Calculations on the (101) tetragonal Sc2HfP2 surface (P4/mbm) (12.7 Å thick) with HSE12 (remark: doubtful: it includes the strain energy of another functional's geometry) yield a surface energy σ of 1.96 J/m².
With HSE06, we obtain for a neutral Si vacancy (site 4 of 5) in monoclinic Ta3Si5C8 (Pm) (32-site supercell, all Δμ = 0 relative to the elemental phases) (remark: doubtful: it includes the strain energy of another functional's geometry) a ΔE_f of 1.64 eV.
With BLYP+D3, we obtain for the (010) monoclinic Ba2Ag2Sn surface (C2/c) (9.4 Å thick) (remark: doubtful: it includes the strain energy of another functional's geometry) a surface energy σ of 1.05 J/m².
With r2SCAN+rVV10, we obtain for a neutral As self-interstitial in monoclinic AsNbO4 (P21) (24-atom simulation cell) a total spin moment per cell of 1 μB and a maximum atom-resolved spin moment of 0.368 μB.
Calculations on tetragonal TiAlIr2Co8 (P-4m2) with PBEsol yield a total magnetic moment per atom of 1.04 μ_B/atom.
Calculations on a neutral O vacancy in cubic Fe4Cu3CdO12 (Im-3) (40-atom simulation cell) with PBEsol yield a density of states within about 0.4 eV of the Fermi energy of 0.560 states/eV per atom, a spin polarization P close to the Fermi level of -26.51 %, a total spin moment per cell of 15.95 μB and a maximum atom-resolved spin moment of 2.169 μB.
Calculations on hexagonal CrNi5 (P-62m) with r2SCAN (remark: doubtful) yield a bulk modulus K of 202 GPa.
With LDA, we obtain for a neutral Ga self-interstitial in triclinic La8AgGa2 (P-1) (33-atom simulation cell) (remark: doubtful: the average over energy may be far from the value at the Fermi level itself, and can even change the other way) a density of states within about 0.4 eV of the Fermi energy of 1.015 states/eV per atom.
Calculations on the (110) surface of VRuCoGa (P4mm) (6.3 Å film) with r2SCAN (remark: doubtful) yield a calculated band gap of 0.00 eV.
Calculations on a (110)-cut slab of BaPdS2 (thickness ≈ 11 Å, Ca substituted for the outermost Ba) with HSEsol yield a calculated smallest direct gap of 1.616 eV.
Calculations on the (110) orthorhombic BaScAgS2Se surface (Cmcm) (11.5 Å thick) with MACE-MPA-0 (machine-learned potential) yield a surface energy σ of 0.38 J/m².
Calculations on the (11-20) rhombohedral MgCd2Sn2Se5 surface (R3m) (6.1 Å thick) with r2SCAN yield a conduction band minimum below the vacuum level of 4.48 eV.
With rev-vdW-DF2, we obtain for a neutral S antisite on the W site in trigonal TaWS2Se2 (P3m1) (24-atom simulation cell) a density of states within about 0.4 eV of the Fermi energy of 0.552 states/eV per atom.
Calculations on the (110) tetragonal TiCo2Sn surface (P4/mmm) (8.7 Å thick) with r2SCAN (remark: doubtful) yield a maximum atom-resolved spin moment of 1.134 μB.
Calculations on a sheet of In2HfSe3 (P21/m) (1 layer) with N12 yield a VBM depth below vacuum of 3.84 eV.
With r2SCAN, we obtain for orthorhombic TaRh3Co3Al (Amm2) a V/N of 12.8 Å^3/atom.
Calculations on a neutral Br vacancy in rhombohedral Cu2TeBr6 (R-3) (36-atom simulation cell) with HSE06+D3(BJ) yield a calculated maximum gap around the Fermi energy of 1.255 eV, a calculated energy separation between the highest filled and lowest empty states of 1.255 eV, a total spin moment per cell of 1 μB and a maximum atom-resolved spin moment of 0.371 μB.
Calculations on monoclinic ScGaSi2O7 (C2) with AM05 yield a conduction-band effective mass of 0.68 m₀.
With HISS, we obtain for a (001) film of Ag4Cu (about 11 Å thick ({103} on the underlying tetragonal axes)) an electron work function of 4.07 eV.
With PBEsol+DMFT, we obtain for trigonal Ti6Pb2O (P-3m1) a largest persistent d-electron local moment in the paramagnet of 0.316 μB and a maximum equal-time d-shell moment of 1.678 μB.
Calculations on a P atom occupying a Se lattice site (next to 2 Pt and 1 Te) in monoclinic ordered PtS0.5SeTe0.5 (P21) (x_P = 12.5%) with rVV10 (remark: doubtful) yield a total spin moment per cell of 0.000 μB and a maximum atom-resolved spin moment of 0.000 μB.
With DSH, we obtain for a Cd atom occupying an In lattice site (site 1 of 2) in rhombohedral ZnIn2GeO6 (R3) (1 out of 8) (remark: doubtful: the run may have ended in a false, metastable or unconverged electronic or spin state) a calculated maximum gap around the Fermi energy of 2.869 eV, a calculated energy separation between the highest filled and lowest empty states of 0.000 eV and a maximum atom-resolved spin moment of 0.187 μB.
Calculations on the (010) monoclinic ordered Cd0.6Hg0.4S0.4Te0.6 surface (Cm) (4.4 Å thick) with MS1 yield a calculated smallest direct gap of 1.875 eV.
With PET-MAD-S 1.6 (machine-learned potential), we obtain for tetragonal ordered Zn0.2Cd0.8Se0.8S0.2 (I-4) a V/N of 26.8 Å^3/atom.